DFT results

1. rhombohedral Sn$_2$Al$_3$Ru$_8$Ta$_3$(0001) slab in R$\bar{3}$m, rhombohedral: r2SCAN+rVV10 specific surface energy 2.5 J/m^2
2. hexagonal ZrYB$_4$(10$\bar{1}$2) slab in P6/mmm, hexagonal: r2SCAN specific surface energy 2.4 J/m^2
3. triclinic Rh$_7$Ta$_4$Hf$_2$Sb$_6$As(01$\bar{1}$) slab in P1, triclinic: r2SCAN (remark: may be polar) specific surface energy 1.8 J/m^2
4. Cd6ZnSb2Te4 in C2, (112) surface: r2SCAN+rVV10 (remark: may be polar) specific surface energy 0.5 J/m^2
5. fluorite-type PbF$_2$(111) slab: r2SCAN+rVV10 specific surface energy 0.4 J/m^2
6. Zr10Te11 in R3m, (0001) surface: r2SCAN specific surface energy 0.1 J/m^2
7. orthorhombic Ga$_4$ZnBe$_3$As$_4$Te$_4$(201) slab in P222$_1$, orthorhombic: r2SCAN+rVV10 specific surface energy 0.7 J/m^2
8. monoclinic Hf$_4$SbN$_4$Te(111) slab in P2/m, monoclinic: r2SCAN specific surface energy 0.9 J/m^2
9. rhombohedral ordered K$_{1.75}$Li$_{0.25}$Pb$_2$O$_3$(01$\bar{1}$2) slab in R3, rhombohedral: r2SCAN specific surface energy 0.5 J/m^2
10. Cu2Sb-type AlMnGe(110) slab in P4/nmm, tetragonal: r2SCAN specific surface energy 1.3 J/m^2
11. triclinic Al$_3$LiNa$_3$K$_3$Ge$_2$O$_{12}$(001) slab in P1, triclinic: r2SCAN (remark: may be polar) specific surface energy 1.0 J/m^2
12. rhombohedral SnAg$_2$Cl$_6$(0001) slab in R$\bar{3}$, rhombohedral: r2SCAN+rVV10 specific surface energy 0.1 J/m^2
13. tetragonal TiSi$_2$O$_6$(100) slab in P4$_3$2$_1$2, tetragonal: r2SCAN specific surface energy 1.4 J/m^2
14. WN in P63/mmc, (10-10) surface: r2SCAN specific surface energy 1.1 J/m^2
15. Tl2GeO3 in C2/c, (110) surface: r2SCAN specific surface energy 0.2 J/m^2
16. orthorhombic Zn$_2$BeSi$_3$As$_6$(010) slab in Fdd2, orthorhombic: r2SCAN specific surface energy 0.8 J/m^2
17. Na2Zr7N10 in P21/m, (001) surface: r2SCAN specific surface energy 1.0 J/m^2
18. PdZr2N3 in P21/m, (10-3) surface: r2SCAN specific surface energy 1.5 J/m^2
19. hexagonal NiFe$_3$Zr$_2$(11$\bar{2}$3) slab in P6$_3$/mmc, hexagonal: r2SCAN specific surface energy 2.4 J/m^2
20. orthorhombic Fe$_3$VB$_4$(110) slab in Pmm2, orthorhombic: r2SCAN specific surface energy 2.5 J/m^2
21. monoclinic Sn$_9$As$_6$OS$_2$(111) slab in Cm, monoclinic: r2SCAN specific surface energy 0.4 J/m^2
22. cubic RhRa$_2$H$_6$(110) slab in Fm$\bar{3}$m, cubic: r2SCAN specific surface energy 0.6 J/m^2
23. cubic Ru$_3$W$_3$C(211) slab in Fd$\bar{3}$m, cubic: r2SCAN specific surface energy 2.7 J/m^2
24. GeTe3 in P-3m1, (02-21) surface: r2SCAN+rVV10 specific surface energy 0.2 J/m^2
25. cubic Be$_5$Os(111) slab in F$\bar{4}$3m, cubic: r2SCAN specific surface energy 1.7 J/m^2
26. hexagonal Rb$_2$Si$_4$O$_9$(10$\bar{1}$1) slab in P6$_3$/m, hexagonal: r2SCAN (remark: perhaps lowered by a distortion) specific surface energy 1.3 J/m^2
27. Ca5TeS4 in R-3m, (10-17) surface: r2SCAN specific surface energy 0.6 J/m^2
28. rhombohedral Ag$_{14}$Pd$_3$Eu$_2$(01$\bar{1}$1) slab in R$\bar{3}$m, rhombohedral: r2SCAN specific surface energy 1.0 J/m^2
29. hexagonal Pd$_5$La(10$\bar{1}$1) slab in P6/mmm, hexagonal: r2SCAN specific surface energy 1.5 J/m^2
30. Pd2AuPb in P4/mmm, (101) surface: r2SCAN specific surface energy 0.8 J/m^2
31. orthorhombic PtGe(101) slab: r2SCAN specific surface energy 1.2 J/m^2
32. monoclinic TaTi$_5$CuO$_{13}$(110) slab in Cm, monoclinic: r2SCAN specific surface energy 0.7 J/m^2